The complex formed by a nitrogen-for-oxygen substitution and a nitrogen-for-oxygen substitution in monoclinic O₂Zr (P2₁/c, monoclinic) (charge +3, spin 1/2, on the O site with 3 Zr at a mean 2.09 Å and the O site with 3 Zr at a mean 2.09 Å, about C1 symmetry, nucleus: Zr with 5 O at 2.01 to 2.13 Å and 2 N at 2.30 to 2.36 Å, 2.3 Å from the atom with the most spin) was studied in PBEsol on HSE06 geometries, where its quadrupole interaction constant eQV_zz/h for zirconium-91 equals 51.2 MHz and its local spin population from Voronoi analysis equals 0.091 electrons. Within DFT-r2SCAN, N on As's site with added H near the interface of Al2O3 on As-terminated In0.5Ga0.5As(001) (depth 3.8 Å in the In₀.₅Ga₀.₅As, upper As-terminated (001) face against Al₂O₃, interface 1) (remark: one site in one model; not checked against measurements) is found to have a binding energy of H relative to a free H atom (positive if bound), charge state 0 before and after binding of 2.55 eV, a H binding energy Eb (free-atom reference, EF at the In₀.₅Ga₀.₅As VBM, positive = bound) of 3.00 eV, a binding energy relative to an isolated H atom with the Fermi level at midgap of In₀.₅Ga₀.₅As (positive = bound) of 2.91 eV and a binding energy relative to an isolated H atom with the Fermi level at the conduction band minimum of In₀.₅Ga₀.₅As (positive = bound) of 2.81 eV. Within DFT-PBEsol, the band of the C-H stretch of CH3 bonded to N (the 2nd highest in wavenumber of 3 such; one mode per cell) at the reacting site after the step SiMe3* → SiMe2* + Me* (earlier: SiMe3(NMe2) dissociates at its bond to NMe2) on bare Ru(0001) surface (1.0 nm² surface cell) (remark: the product may have lower forms) is found to have an average bond length for the stretching mode of 1.121 Å. Within DFT-HSE06, interstitial C near the interface of SiO2 on 4H-SiC(1-100) (1.0 Å into the amorphous SiO2 from interface 1, bonded to 1 C + 1 O at charge +2, bonded to 1 O at charge -2) (remark: one site in one model; one charge is only metastable; includes a wider rearrangement of the stack; its rebonding leaves an atom further out short of a bond; this method missed its lab check) is found to have a +2/+1 trap level above the valence band edge of 4H-SiC of -0.19 eV, an EC − E(+2/+1) for 4H-SiC of 3.32 eV, a (+2/+1) charge transition level above the VBM of amorphous SiO₂ of 1.99 eV, a (+2/+1) charge transition level below the CBM of amorphous SiO₂ of 5.48 eV, a -1/-2 trap level above the valence band edge of 4H-SiC of 3.47 eV and an EC − E(-1/-2) for 4H-SiC of -0.33 eV. Within HSE06 on r2SCAN geometries, a Ga atom (bonded to 5 O; 3.73 Å from the defect) at interstitial H (charge -1; as a hydroxyl; nearest metals Ga at 2.5 Å, In at 2.6 Å, In at 2.7 Å, Ga at 2.8 Å and In at 3.5 Å) in a-In-Ga-O (cation ratio In:Ga = 2:1) (remark: such values missed their lab check; a learned potential made the glass; it may ionize in a larger cell; metals trap two of the electrons, and in HSE06 such forms are almost never as stable as charge +1; the sign means little, as η is near 1) is found to have a NQCC C_Q for Ga-71 of -10.5 MHz. Within RPBE on rescaled r2SCAN geometries, the Cu-S pair (Cu on Mo's site and S on Mo's site) in Mo (Im-3m) (108-site supercell) (remark: the same calculation in r2SCAN missed its lab check on indium's pairs in Cu and Ag) is found to have a maximum binding energy among the configurations examined (attraction positive) of 0.235 eV. Within rev-vdW-DF2, the band of the bend of SiH bonded to three Si (2 modes per cell) at the reacting site after the step PH3(g) → PH2* + H* (at the two atoms of one dimer (bare Si and bare Si)) on clean Si0.75Ge0.25(001)-2×1 (2.4 nm² cell) (remark: not checked against measurements; the product may have lower forms) is found to have an out-of-plane IR intensity per cell of 0.1 km/mol. Ta substituted for a single top-layer atom at the (100) face of ferromagnetic Ni was studied in rev-vdW-DF2 (remark: this method missed its lab check on pure metals), where its Ta-for-Ni substitutional energy E_subst (reference states: pure solid Ta, pure ferromagnetic solid Ni) equals -0.73 eV and its E_segr from a like site at 5.2 Å depth to this site (negative if exothermic) equals 0.28 eV. Within HISS, V_O defect in amorphous In-Zn oxide, In/Zn = 1/2 (mean of the samples) (remark: a learned potential made the glass; not checked against measurements; some of its traps are shallow in r2SCAN, and may ionise in a larger cell) is found to have an E_CBM − ε(+2/0), each charge state in its own ground-state site of -0.15 eV. Within rev-vdW-DF2, N₂O on unpassivated, bare Cu(100) (coverage 0.99 per nm², reacted: split into N2 (on Cu) and O (on Cu), 1 N-O bond opened) (remark: the same calculation in r2SCAN+rVV10 missed its lab check; other products may be lower) is found to have a reactive adsorption energy relative to the gas-phase molecule (negative = exothermic) of -2.52 eV. Within DFT-r2SCAN, a Zn atom (bonded to 4 O; to 5 O without the defect; 2.50 Å from the defect) at an O vacancy (charge 0; the missing O was bonded to 3 In and 2 Zn; nearest metals In at 1.5 Å, In at 2.3 Å, In at 2.4 Å, Zn at 2.4 Å and Zn at 2.5 Å) in amorphous In-Ga-Zn oxide (In:Ga:Zn = 4:1:1) (remark: not checked against measurements; a learned potential made the glass; with the core hole its sign may differ) is found to have an initial-state zinc 1s core-electron binding energy minus its mean value in the film without defects of 0.28 eV and an initial-state zinc 1s core-electron binding energy minus that of the same atom without the defect of 0.43 eV. a free-standing HfO₂ slab (parent phase: tetragonal P42/nmc, orientation: (101), cation layers: 6) (indexed on a 3.6 × 3.6 × 5.2 Å cell, with 2 H2O taken up on each face, doped with 2 Gd for Hf and 1 O vacancy per 45 Å² cell, dopants in the second cation layer at the face with the lower vacuum level before doping) was studied in r2SCAN on r2SCAN+rVV10 geometries (remark: the same calculation in r2SCAN+rVV10 missed its lab check; the doped film is only metastable with the dopants in the middle), where its segregation energy referenced to dopants in the middle of the film (negative when segregation is favored) equals 0.016 eV per Gd. Within ωB97X-D3(BJ), the gas-phase reaction Hf(CH3)2Cp2 + Si(CH3)(OSiH3)3 → Hf(CH3)3Cp + Si(OSiH3)3(cyclo[CHCHCHCHCH]) (second reactant: a molecular model of a methyl; surface modeled: a low-k organosilicate) is found to have an entropy of reaction at 298 K and 1 bar of 53.3 J/(mol K) and a ΣZPE(products) − ΣZPE(reactants) of -15.8 kJ/mol. Within DD-r2SCAN, the complex formed by an aluminum-for-gallium substitution and a zinc vacancy in GaInO₄Zn (P2/m, monoclinic) (ordered-cation model, N↑ − N↓ equivalent to 1 μB at q = +1 and 0 μB at q = 0) (remark: one charge is never the lowest (negative U); such barriers missed their lab check, and real ones can be far lower) is found to have a classical activation energy for electron capture at charge +1, from the CC diagram of 0.05 eV, an electron capture barrier from Marcus theory (initial charge state +1) of 0.07 eV and a Marcus hole-capture barrier, q = 0 of 0.02 eV. An N atom (in C11H24N3Zr; bonded to 2 C and Zr; N-C 1.44 to 1.45 Å, N-Zr 2.02 Å) of reacted ZrCp(NMe2)3 (turned into C11H24N3Zr (with H from the slab, on O)) on hydroxyl-covered anatase TiO₂(001) with a terminal OH density of 4.7 × 10¹⁴ cm⁻² (adsorbate coverage of 0.78 per nm²) was studied in r2SCAN ΔSCF on r2SCAN+rVV10 geometries (remark: its lab check passed, but had no case like this; the real surface's full reconstruction is left out; other products may be lower), where its EB(N 1s) (adsorbate-free surface E_vac = 0, calibrated to one experimental line) equals 402.85 eV. Within LAK on r2SCAN+rVV10 geometries, 2H-MoSe2 (P63/mmc) with Sb on 2.08% of the Se sites (6.7×10²⁰ cm⁻³) (bulk layered crystal, periodic array of neutral dopants, at the undoped r2SCAN+rVV10 lattice, no spin-orbit coupling) (remark: not checked against measurements) is found to have a Fermi velocity relative to that of the undoped band, corrected for supercell zone folding of 0.90, a spectral weight of the unfolded band at the Fermi surface of 71 %, a proportion of the band's wavefunction weight on Sb sites at E = EF of 7.2 % and a host band weight on the substitution site before doping (at the Fermi surface) of 0.5 %. Within DFT-r2SCAN, the complex formed by a calcium-for-hafnium substitution and a hydrogen interstitial defect in baddeleyite-type HfO₂ (net magnetization 1 μB (q = 0), 0 μB (q = -1)) (remark: one charge is never the lowest (negative U); the host also self-traps holes; from an extrapolated curve; such barriers missed their lab check, and real ones can be far lower) is found to have a classical hole-capture energy barrier from the crossing of the configuration-coordinate curves, initial charge -1 of 0.17 eV and a Marcus hole-capture barrier, q = -1 of 0.20 eV. V_Si near the interface of HfO₂ over SiO₂ on Si(001) (at a depth of 7.2 Å in the Si from interface 1, between its upper (001) surface and SiO₂, site bound to 4 Si) was studied in DFT-HSE06 (remark: one site in one model), where its total spin magnetization in charge state +1 equals 1 μB, its shortest Si-Si distance across the vacancy in charge state +1 equals 3.53 Å and its Hirshfeld spin moment of the Si atom carrying the most spin, charge state +1 equals 0.46 μB. An N atom (in C16H41N4Ta; bonded to H, 2 C and Ta; donating an H bond to O) of reacted Ta(NtBu)(NEt2)3 (turned into C16H41N4Ta (with H2 from the slab, on O)) on a-Al₂O₃ with OH coverage of 7.2 nm⁻² (adsorbate coverage of 0.45 per nm²) was studied in r2SCAN ΔSCF on r2SCAN+rVV10 geometries (remark: its lab check passed, but had no case like this; one small patch, and a learned potential made the glass; the surface is metastable, as it has a lower form; other products may be lower), where its EB(N 1s) (adsorbate-free surface E_vac = 0, calibrated to one experimental line) equals 404.21 eV. Sc single atom + V_Se(top) in free-standing GaSe monolayer was studied in r2SCAN+rVV10 (remark: this method missed its lab check; may not be converged), where its energy at the penetration transition state, referenced to the free atom equals -3.03 eV, its energy relative to bulk Sc at the transition state for passing through equals 1.17 eV and its energy relative to an adatom on the pristine sheet at the transition state for passing through equals -0.54 eV. A C atom (in a molecule with no bond to the surface; bonded to 3 H and C; one of 3 alike) of intact adsorbed NEt3 on silicon (100) surface (2×1) whose dimers each carry one hydrogen atom and one OH group, with all the groups on the same side of the row (adsorbate coverage of 0.85 per nm²) was studied in HSE06 ΔSCF on r2SCAN+rVV10 geometries (remark: the surface is metastable, as it has a lower form), where its EB(C 1s) (adsorbate-free surface E_vac = 0, calibrated to one experimental line) equals 289.74 eV. A C atom (in C5HCuF6O2; bonded to O and 2 C; one of 2 alike) of the adsorbed product of the step O-H* + Cu(hfac)2 → O-Cu(hfac)* + Hhfac on OH-terminated α-cristobalite SiO₂(101) bearing 4.9 single Si–OH groups per square nanometer (adsorbate coverage of 0.61 per nm²) was studied in r2SCAN on r2SCAN+rVV10 geometries (remark: the product may have lower forms; less sure, as electrons probably drifted into a level that the hole pulls down), where its final-state Bader charge of C, including the core-hole charge equals -0.25 e and its adsorbate Bader electron gain in the core-hole state (overstates charge transfer) equals 0.27. Within optB88-vdW on rev-vdW-DF2 geometries, an ordered monolayer of the phosphonic acid C6H7O3P (R-PO(OH)2 → RPO3* + H2, R = phenyl) on pristine Rh(111) (3.22 × 10¹⁴ molecules/cm², 1 per cell) (remark: not checked against measurements; noisy by about 0.05 eV) is found to have a substrate work function before coating of 5.47 eV. Within RPBE, Ni2AuSn4 (R-3m) (remark: not checked against measurements) is found to have a specific Sharvin conductance, (0001) plane of 0.451 ×10¹⁵ S/m², a specific Sharvin conductance, (10-10) plane of 0.653 ×10¹⁵ S/m², a specific Sharvin conductance, (11-20) plane of 0.636 ×10¹⁵ S/m², a specific Sharvin conductance, (10-11) plane of 0.654 ×10¹⁵ S/m² and a ballistic conductance per area, mean over all planes of 0.573 ×10¹⁵ S/m².